DFT results

| compound | symmetry | system | functional | mean screening shift of Rh 3d5/2 [eV] |
|---|---|---|---|---|
| CaRh2B2 | Fddd | element: Rh | DFT (r2SCAN) | 0.54 |